{"formula": "PtAu₃Pd₂Cu₆", "sg": "#107", "xc": "GGA-PBEsol", "cell volume per atom [Å^3/atom]": 13.6}
{"formula": "ZrTiSn", "sg": "#129", "case": "(100) slab, 9.9 Å film", "xc": "r2SCAN+SOC", "specific surface energy [J m⁻²]": 1.94}
{"formula": "Hf₃Ni₄Ge₂Si₂", "sg": "#12", "case": "Ga_Si, 1 in 6", "xc": "r²SCAN", "energy of substitution [eV]": 0.82}
{"formula": "LaSc₂Ga₄", "sg": "#71", "case": "(100) slab, 4.1 Å film", "xc": "HSE", "calculated VBM–CBM gap [eV]": 0.00}
{"formula": "Y₈PSe₄S₃", "sg": "#166", "case": "neutral P_Se (site 1 of 2), 32-atom cell", "xc": "HSE", "mean density of states in a window of roughly ±0.4 eV centred on EF [states/eV per atom]": 0.329}
{"formula": "K₄CdCl₆", "sg": "#167", "case": "neutral Vac_K (8-fold site), 44-atom cell", "xc": "r²SCAN", "total magnetization of the cell [μB]": 1, "max. atomic spin moment ms [μB]": 0.070}
{"formula": "ScHfTaO₆", "sg": "#102", "xc": "MACE-MPA-0 (machine-learned potential)", "Hill shear modulus [GPa]": 97.13, "E_VRH [GPa]": 251.0, "second-order elastic constant C11 [GPa]": 257.1, "second-order elastic constant C12 [GPa]": 175.1, "second-order elastic constant C13 [GPa]": 134.7, "second-order elastic constant C33 [GPa]": 431.3}
{"formula": "YScGe₂O₇", "sg": "#5", "xc": "HSE", "cell length a [Å]": 6.798, "lattice parameter b [Å]": 8.866, "unit cell dimension c [Å]": 4.892}